First-principles data

Ba4Te2PS7 (#1), close pair | B1WC | calculated widest gap near the Fermi level 1.806 eV | calculated gap between filled and empty levels 1.806 eV